CCSD(T)//ωB97X-D3(BJ) gives the process SiCl(OH)₂(g) + e⁻ → Si(OH)₂(g) + Cl⁺(g) + 2e⁻ (remark: not checked against measurements) a thermochemical threshold energy at 0 K of 15.56 eV.
r2SCAN+rVV10 gives the reaction Zr-O + HCl → Zr-Cl + H-O of one molecule with one Zr-O bond in glassy ZrO₂ (bare site, one typical 2.05 Å bond, target Zr with 7 O neighbors, leaving O with 3 Zr neighbors, angles to the bond 98° and 140°) (remark: a learned potential made the glass) a Bader charge of the attacked Zr of 2.67 e and a Bader charge of the leaving O of -1.34 e.